{"compound": "IrCo3GeSi3", "space_group": "#146", "system": "neutral Ir vacancy, 32 atoms per supercell, pure elements as reference", "method": "DFT (LDA)", "remark": "doubtful: it includes the strain energy of another functional's geometry", "defect formation enthalpy ΔH_f [eV]": 1.99}
{"compound": "Mg3Zn4S6Se", "space_group": "#1", "system": "neutral Mg vacancy (site 1 of 3), 28 atoms per supercell, pure elements as reference", "method": "SevenNet-l3i5+D3(BJ) (machine-learned potential)", "defect formation enthalpy ΔH_f [eV]": 5.47}
{"compound": "ScInN2", "space_group": "#156", "system": "neutral Sc-on-In antisite (site 1 of 3), 36 atoms per supercell, pure elements as reference", "method": "DFT (r2SCAN)", "defect formation enthalpy ΔH_f [eV]": -4.34}
{"compound": "In2AlN3", "space_group": "Cmc21", "system": "neutral N vacancy (next to 2 Al), 24-atom cell, from the pure elements", "method": "DFT-PBE", "defect formation enthalpy ΔH_f [eV]": 2.76}
{"compound": "Ta3NbN4O4", "space_group": "Cm", "system": "neutral Ta interstitial, 36-atom cell, from the pure elements", "method": "DFT (r2SCAN)", "defect formation enthalpy ΔH_f [eV]": 1.67}
{"compound": "3C-silicon carbide", "system": "neutral C vacancy, 54-atom supercell, C-rich conditions", "method": "PBE+D2", "remark": "doubtful: it includes the strain energy of another functional's geometry", "defect formation enthalpy ΔH_f [eV]": 4.64}
{"compound": "NaMnAs", "space_group": "P4/nmm", "system": "neutral As vacancy, 24-atom cell, from the pure elements", "method": "MACE-MPA-0 (machine-learned potential)", "defect formation enthalpy ΔH_f [eV]": 2.89}
{"compound": "Ca3SnH2", "space_group": "#63", "system": "neutral Sn vacancy, 24 atoms per supercell, pure elements as reference", "method": "DFT-PBEsol", "defect formation enthalpy ΔH_f [eV]": 3.45}